Calculated properties

Crystal  Case  Theory  Remark  log10 of net reaction events per site per second at 150 °C, disregarding competing reactions  log10 of net reaction events per site per second at 250 °C, disregarding competing reactions  log10 of net reaction events per site per second at 350 °C, disregarding competing reactions
amorphous SiO₂ surface with an OH density of 4.1 nm⁻²  reaction O-H* + Ru(cymene)(chd) → O-Ru(chd)(cymene·H)* (Ru(cymene)(chd) = (1,3-cyclohexadiene)(p-cymene)ruthenium) at a full inhibitor layer of (dimethylamino)trimethylsilane (bound by SiMe3(NMe2) + H* → SiC3H9* + C2H7N; 2.8 per nm²), 1.45 nm² periodic slab, gas held at 10 Pa  transition-state theory on optB88-vdW//r2SCAN+rVV10  not checked against measurements; from a constrained structure, not a true saddle; includes a rearrangement of the surface; one patch of a glass that a learned potential made; the final products' energy is unknown; the slab has a lower form; with estimated vibrations  -43.2  -35.5  -30.2